Calculated properties

beta-silicon nitride (space group P6₃/m, no. 176), +1% isotropic strain within the (112̄0) plane / LDA / hole effective mass mh* harmonically averaged over directions: 0.971 m_e
GaBiS₃ (space group R3c, no. 161), 0.5 GPa / PBEsol / calculated band gap Eg: 0.9 eV
HfGeO₄ (hafnium germanate) (space group Cmmm, no. 65) / TASK / effective mass of electrons: 0.39 m_e
TaSnTe4, sheet / PET-OMAD-S (machine-learned potential) / lowest zone-center optical phonon frequency (negative if imaginary): 17.81 1/cm
Sn₃InAu (space group Cc, no. 9), -0.5% isotropic strain within the (100) plane / PBE (remark: doubtful) / energy difference ΔE with respect to the unstrained lattice: 0.282 meV/atom
wurtzite cadmium selenide (space group P6₃mc, no. 186) / PBE+D3(BJ) / lowest zone-center optical phonon frequency (negative if imaginary): 26.22 1/cm
SrCaRu2O6 (space group I-42m), -1.5% uniaxial strain along [110] / PBEsol / volume: 11 A^3/atom
Ga6Te3Se2S, sheet, +3% uniaxial strain along a shortest lattice vector / PBE0 / calculated band gap Eg: 2.3 eV
ZnMg₂O₃ (space group P3̄m1, no. 164), +3% uniaxial strain parallel to [0001] / PBE / cell length a: 3.012 angstrom / c-axis length: 7.617 angstrom / calculated density: 4.495 g cm⁻³ / mean nearest-neighbor separation: 2.141 angstrom / minimum first-shell distance around Mg: 2.129 angstrom / longest Mg–neighbour distance in the first coordination sphere: 2.146 angstrom
L21 SnFe₂Ti / vdW-DF-cx (remark: doubtful: the pseudopotential, basis or grid may have caused an error; without LO-TO splitting) / maximum zone-center phonon frequency (no LO-TO splitting): 287 1/cm
Sn₃S₅Se (space group P3m1, no. 156), -2.25% isotropic strain within the (0001) plane / PBE+D3(BJ) / volume: 22 A^3/atom
PbCuO₂, two-dimensional crystal / PBEsol / calculated band gap Eg: 0.0 eV